Calculated properties

Compound; Space group; Method; Result
Ca2NI; P6_3/mmc, no. 194; HSE06 with spin-orbit coupling; "E_g (HSE06+SOC) 3.22 eV; valence-band-edge spin splitting calculated with HSE06 0.000 meV; VBM Rashba splitting coefficient calculated with HSE06 0.00 eV Å; CBM spin splitting (HSE06) 0.000 meV; HSE06 conduction-band-edge Rashba constant 0.00 eV Å; ΔE_valley (VBM, HSE06) 0.000 meV"
Fe2OCl4·4H2O; P-42m, no. 111; r2SCAN+rVV10; net magnetization 0.00 Bohr magnetons per atom
LiNi2O4; Fd-3m; r2SCANh; net magnetization 0.00 Bohr magnetons per atom
Al2SrP2; P6_3/mmc, no. 194; r2SCAN; net magnetization 0.00 Bohr magnetons per atom